CAM-B3LYP run on Mg2Mn2TeSe3 [Fmm2, #42] (remark: not the ground state; doubtful: it includes the strain energy of another functional's geometry) finished: MgMnTe2–MgMnSe2 mixing energy (P-4m2 endmembers as reference) = 12.33 meV per atom